Computed values

## ordered Sn0.75Ge0.25HPO3 in P1
HSE06 hybrid DFT results
computed SOC-corrected band gap: 4.40 eV

## La16Ni7GaO24F16 in P-1
r2SCAN+U results
computed SOC-corrected band gap: 1.58 eV

## BaC8F3K19N16O in Cm
HSE06 hybrid DFT results
computed SOC-corrected band gap: 4.53 eV

## Ag15Cd8InS8Se24Si8 in P1
HSEsol results
computed SOC-corrected band gap: 1.20 eV
density: 5.38 g/cm3
ΔE vs. competing phases: 51 meV atom⁻¹

## Mg12N17OSb6 in P1
r2SCANh results
computed SOC-corrected band gap: 1.23 eV
density: 4.38 g/cm3
ΔE vs. competing phases: 60 meV atom⁻¹

## P6Se18Y4 in P321
HSE06 hybrid DFT results
computed SOC-corrected band gap: 2.25 eV
density: 3.57 g/cm3
ΔE vs. competing phases: 23 meV atom⁻¹

## Al8In10P20SiZn in P1
HSE06 hybrid DFT results
computed SOC-corrected band gap: 2.26 eV

## AgAu18Al17S36 in P-3m1
B3LYP results
computed SOC-corrected band gap: 1.25 eV
density: 5.91 g/cm3
ΔE vs. competing phases: 62 meV atom⁻¹